compound	space group	case	theory	remark	energy of substitution [eV]
Sc₂Ru₁₂P₇	P6̄	sulfur dopant on a phosphorus site (SP) (7-fold site), substituted fraction x = 1/14	hybrid DFT (HSE06)	-	1.0
WPdNi₆	P4/mmm	platinum dopant on a palladium site (PtPd), substituted fraction x = 1/4	DFT (r2SCAN)	-	-0.4
Mg₃Ge₂	P4₃2₁2	gallium dopant on a germanium site (GaGe), substituted fraction x = 1/16	DFT-PBEsol	-	0.0
CaZnIn₅	P4/mmm	sodium dopant on a calcium site (NaCa), substituted fraction x = 1/4	DFT-PBEsol	-	1.2
Hf₅Si₃	P6₃/mcm	gadolinium dopant on a hafnium site (GdHf) (8-fold site), substituted fraction x = 1/20	DFT-PBEsol	-	1.2
Te₂Br	Pnma	chlorine dopant on a bromine site (ClBr) (site 2 of 2), substituted fraction x = 1/16	BEEF-vdW	-	-0.2
PtCu3	Pm-3m	Bi substituting for Pt, 1 in 8	DFT (r2SCAN)	-	1.6
Ga₃PAsSb	P2₁	tellurium dopant on an antimony site (TeSb), substituted fraction x = 1/8	DFT (r2SCAN)	doubtful	0.4